DFT results

At the DFT-r2SCAN level, Ca₂Zn₃Ga₄Si (No. 115) shows a Ca 3d PDOS at EF (states/eV/Ca atom) of 0.22, a Zn 3d PDOS at EF (states/eV/Zn atom) of 0.009, a Ga 4s PDOS at EF (states/eV/Ga atom) of 0.027, a Ga 4p PDOS at EF (states/eV/Ga atom) of 0.23 and a Si 3p PDOS at EF (states/eV/Si atom) of 0.15.
According to DFT-r2SCAN, LaRuRh₂Ga₄ (No. 166) has a La 5d PDOS at EF (states/eV/La atom) of 0.69, a La 4f PDOS at EF (states/eV/La atom) of 0.063, a Ru 4d PDOS at EF (states/eV/Ru atom) of 0.54, a Rh 4d PDOS at EF (states/eV/Rh atom) of 0.36, a Ga 4s PDOS at EF (states/eV/Ga atom) of 0.011 and a Ga 4p PDOS at EF (states/eV/Ga atom) of 0.18.
According to DFT-r2SCAN, CuZnP (R3m) has a Cu 3d PDOS at EF (states/eV/Cu atom) of 0.036, a Zn 3d PDOS at EF (states/eV/Zn atom) of 0.003 and a P 3p PDOS at EF (states/eV/P atom) of 0.097.
At the DFT-r2SCAN level, Zr₂TiGa₂ (No. 127) shows a Zr 4d PDOS at EF (states/eV/Zr atom) of 0.79, a Ti 3d PDOS at EF (states/eV/Ti atom) of 1.02, a Ga 4s PDOS at EF (states/eV/Ga atom) of 0.004 and a Ga 4p PDOS at EF (states/eV/Ga atom) of 0.19.
At the DFT-r2SCAN level, Hf₅Mn₄Pt (No. 123) shows a Hf 5d PDOS at EF (states/eV/Hf atom) of 0.60, a Mn 3d PDOS at EF (states/eV/Mn atom) of 0.81 and a Pt 5d PDOS at EF (states/eV/Pt atom) of 0.17.
At the DFT-r2SCAN level, LuU₄O₄S₅ (No. 139) shows a Lu 5d PDOS at EF (states/eV/Lu atom) of 0.15, a Lu 4f PDOS at EF (states/eV/Lu atom) of 0.00, a U 6d PDOS at EF (states/eV/U atom) of 0.056, a U 5f PDOS at EF (states/eV/U atom) of 0.93, an O 2p PDOS at EF (states/eV/O atom) of 0.027 and a S 3p PDOS at EF (states/eV/S atom) of 0.032.
According to DFT-r2SCAN, Ba₂Ca₆Pt (No. 225) has a Ba 5d PDOS at EF (states/eV/Ba atom) of 1.22, a Ca 3d PDOS at EF (states/eV/Ca atom) of 0.42 and a Pt 5d PDOS at EF (states/eV/Pt atom) of 0.033.
At the DFT-r2SCAN level, VMnRh₆ (No. 123) shows a V 3d PDOS at EF (states/eV/V atom) of 0.92, a Mn 3d PDOS at EF (states/eV/Mn atom) of 0.50 and a Rh 4d PDOS at EF (states/eV/Rh atom) of 0.80.
According to DFT-r2SCAN, CuNiTe₃ (No. 36) has a Cu 3d PDOS at EF (states/eV/Cu atom) of 0.17, a Ni 3d PDOS at EF (states/eV/Ni atom) of 0.60, a Te 5s PDOS at EF (states/eV/Te atom) of 0.025 and a Te 5p PDOS at EF (states/eV/Te atom) of 0.48.
According to DFT-r2SCAN, BaMg₂In₄Al (No. 166) has a Ba 5d PDOS at EF (states/eV/Ba atom) of 0.56, an In 5s PDOS at EF (states/eV/In atom) of 0.11, an In 5p PDOS at EF (states/eV/In atom) of 0.34 and an Al 3p PDOS at EF (states/eV/Al atom) of 0.29.
According to DFT-r2SCAN, Ag₈Se (No. 139) has an Ag 4d PDOS at EF (states/eV/Ag atom) of 0.036 and a Se 4p PDOS at EF (states/eV/Se atom) of 0.39.
At the DFT-r2SCAN level, RuRh₅B₄ (No. 12) shows a Ru 4d PDOS at EF (states/eV/Ru atom) of 0.83, a Rh 4d PDOS at EF (states/eV/Rh atom) of 0.84 and a B 2p PDOS at EF (states/eV/B atom) of 0.092.